{"compound": "subsurface interstitial O under the Co/Si-terminated CoSi2(110) surface", "system": "1.2 O atoms/nm², most stable site up to 2.15 Å deep", "method": "RPBE on rescaled rev-vdW-DF2 geometries", "remark": "the same calculation in rev-vdW-DF2 missed its lab check on pure metals", "ΔE_abs of O vs. gas-phase H2O − H2 (negative = exothermic) [eV]": 1.83, "energy relative to the adsorbed state O* [eV]": 2.79}
{"compound": "O occupying an interstitial site under the Si-terminated (10-11) surface of hex-MoSi2", "system": "1.4 × 10¹⁴ O atoms/cm², most stable position down to a depth of 2.15 Å", "method": "RPBE on rescaled rev-vdW-DF2 geometries", "remark": "the same calculation in rev-vdW-DF2 missed its lab check on pure metals; a host atom moved far off its site", "ΔE_abs of O vs. gas-phase H2O − H2 (negative = exothermic) [eV]": 1.88, "energy relative to the adsorbed state O* [eV]": 2.64}
{"compound": "H at a subsurface interstitial site of Ti(0001)", "system": "1.9 × 10¹⁴ H atoms/cm², most stable position down to a depth of 2.15 Å", "method": "rev-vdW-DF2", "remark": "this method missed its lab check on pure metals; magnetic, but relaxed without spin", "dissociative absorption energy of gaseous H2 per H atom (negative for exothermic uptake) [eV]": -0.46, "energy relative to the adsorbed state H* [eV]": 0.62}
{"compound": "C at a subsurface interstitial site of the Ni/Si-terminated NiSi(010) surface", "system": "b<a<c axes, C at 1.7 atoms per nm², lowest-energy site in the 0–2.15 Å depth range", "method": "r2SCAN+rVV10 on rescaled rev-vdW-DF2 geometries", "remark": "the same calculation in rev-vdW-DF2 missed its lab check on pure metals; a host atom moved far off its site", "absorption energy E_abs (C from gaseous CH4 minus 2 H2, negative values exothermic) [eV]": 2.55, "energy relative to the adsorbed state C* [eV]": 0.71}
{"compound": "C at a subsurface interstitial site of Ru(10-11)", "system": "most stable subsurface site at depths of 2.15 to 4.3 Å, 1.5 C per nm²", "method": "r2SCAN+rVV10 on rescaled rev-vdW-DF2 geometries", "remark": "the same calculation in rev-vdW-DF2 missed its lab check on pure metals", "absorption energy E_abs (C from gaseous CH4 minus 2 H2, negative values exothermic) [eV]": 2.78, "energy relative to the adsorbed state C* [eV]": 2.22}